Task: estimate the SevenNet-l3i5 (machine-learned potential) result for a 2D sheet of MoSSe (remark: doubtful: the cell and its end members may not have kept one structure).
Answer: energy of mixing from MoS2 and MoSe2 as such sheets 11.50 meV/atom

Task: estimate the Stillinger-Weber (force field) result for a 2D sheet of Mo2SSe3 (remark: doubtful: the cell and its end members may not have kept one structure).
Answer: energy of mixing from MoS2 and MoSe2 as such sheets 9.768 meV/atom